Computed values

trigonal NaLiTeF<sub>6</sub> (#149) | hybrid DFT (HSE06) (remark: doubtful: it includes the strain energy of another functional's geometry) | Li<sub>2</sub>TeF<sub>6</sub>–Na<sub>2</sub>TeF<sub>6</sub> mixing energy (P312 endmembers as reference): 31.68 meV atom⁻¹